Computed values

Crystal & Symmetry & Case & Method & Remark & Result \\
\hline
akimotoite (magnesium metasilicate) & - & [112̄0]–[0001] shear strain: +4.5% & rigid-ion Morse (force field) & - & ΔE vs. the undeformed cell 3.905 meV/atom; τ 3.034 GPa \\
HgTe & F-43m & +2% uniaxial strain along [111] & rSCAN & - & ΔE vs. the undeformed cell 2.239 meV/atom; tension-positive uniaxial stress 1.038 GPa \\
LuBrI2 & P21/m & +1.5% biaxial strain in the (010) plane, other dimensions held & rVV10 & - & ΔE vs. the undeformed cell 1.310 meV/atom; direction-averaged in-plane stress σ_ip (positive for tension) 0.386 GPa \\
CaBi & P63/mmc & +1.6% biaxial strain in the (0001) plane, other dimensions held & r²SCAN+SOC & doubtful & ΔE vs. the undeformed cell 4.589 meV/atom \\
Nb5Hf & C2/m & -0.5% uniaxial strain along [100] & PET-OMat-S (machine-learned potential) & - & ΔE vs. the undeformed cell 0.125 meV/atom; tension-positive uniaxial stress -0.422 GPa \\
Ca2Al2Se5 & P-3m1 & +1.5% biaxial strain in the (0001) plane & DFT-LDA & - & ΔE vs. the undeformed cell 3.290 meV/atom; direction-averaged in-plane stress σ_ip (positive for tension) 1.382 GPa \\
Bi₃S₃O₂ & I4/mmm, no. 139 & +0.8% isotropic strain within the (001) plane & r²SCAN+D4 & - & ΔE vs. the undeformed cell 1.641 meV/atom; direction-averaged in-plane stress σ_ip (positive for tension) 1.576 GPa \\
Pb₃CdS₂Se₂ & R3m, no. 160 & -4.5% strain applied along the [112̄0] axis & r2SCAN meta-GGA & - & ΔE vs. the undeformed cell 7.659 meV/atom; tension-positive uniaxial stress -2.219 GPa \\
AuAgCl₆ & R3̄, no. 148 & -0.5% isotropic strain within the (0001) plane & DFT (PBEsol) & - & ΔE vs. the undeformed cell 0.126 meV/atom; direction-averaged in-plane stress σ_ip (positive for tension) -0.073 GPa \\
CaPd₂AsP₃ & Imm2, no. 44 & +2.4% equibiaxial strain in (001), other strain components zero & r2SCAN meta-GGA & - & ΔE vs. the undeformed cell 15.24 meV/atom; direction-averaged in-plane stress σ_ip (positive for tension) 4.809 GPa \\
SrCaAuSb & F4̄3m, no. 216 & +0.75% strain applied along the [100] axis & DFT-LDA & - & ΔE vs. the undeformed cell 0.254 meV/atom; tension-positive uniaxial stress 0.453 GPa \\
magnesium sulfate & I4̄, no. 82 & -1% strain applied along the [001] axis & DFT (PBEsol) & - & ΔE vs. the undeformed cell 0.133 meV/atom; tension-positive uniaxial stress -0.145 GPa \\